With PBEsol, we obtain for trigonal TaSi₂C₃ (space group P3m1, no. 156) (+2% strain along [0001], no Poisson relaxation) (remark: without LO-TO splitting) a highest optical phonon frequency at Γ of 748 cm^-1.